Calculated properties

At the PBEsol level, ordered LiSn$_{0.5}$Ge$_{0.5}$Se$_{1.5}$S$_{0.5}$ in #8 ((100) biaxial strain, ε = -0.8%) (remark: without LO-TO splitting) shows a highest Γ-point phonon frequency of 385 cm-1. According to PBEsol, Mg7S2Se3Te2 in R3m has a lattice parameter a of 4.231 Å, a c of 72.98 Å, a density ρ of 3.197 g/cc, a mean nearest-neighbour (NN) spacing of 2.550 Å, a min. Mg–1NN distance of 2.443 Å and a largest Mg–ligand distance in the first coordination shell of 2.778 Å. According to vdW-DF-cx, N1 Ti4 in #221 has an electronic DOS in a window of about ±0.4 eV centered on the Fermi energy of 0.983 states/eV per atom. At the HSE12s level, O1 S3 Si2 in #5 ((010) biaxial strain, ε = +2%) (remark: without LO-TO splitting) shows a highest Γ-point phonon frequency of 993 cm-1. According to PBEsol, CdIn2SiN4 in I-42m has an elastic modulus C$_{13}$ of 133.1 GPa, an elastic modulus C$_{33}$ of 189.8 GPa, an elastic modulus C$_{44}$ of 98.88 GPa, a Voigt-Reuss-Hill Poisson ratio ν$_{VRH}$ of 0.311, a longitudinal sound speed in the polycrystalline material of 6.160 km s⁻¹ and a speed of sound (shear waves, polycrystal) of 3.224 km s⁻¹. According to HSE06, As2 Bi1 H3 Sr3 Zn3 in #146 (at 10 gigapascals) has a (V − V$_{0}$)/V$_{0}$ of -14.80 %. According to r2SCAN+D3(BJ), Hf2 Se8 Sn1 Ti1 in #12 has an electronic DOS in a window of about ±0.4 eV centered on the Fermi energy of 0.194 states/eV per atom and a frequency of the highest optical mode at Γ in the computed cell of 282.9 cm-1. At the PBEsol level, Cu1 Sc1 Sr1 Te3 in #11 shows a volume of 27.7 Å^3/atom. At the SCAN level, As1 La1 P1 Ru2 in #107 shows a volume of 18.2 Å^3/atom. At the HSE06+D3 level, F1 H1 O1 in #19 shows a calculated direct gap E$_{g}$,dir of 6.446 eV. At the r2SCAN level, Bi1 Sb1 Sc2 Zr2 in #107 shows a formation energy per atom of -0.72 eV per atom. At the HSE06 level, V5Au in Cmmm shows a formation energy per atom of -0.06 eV per atom.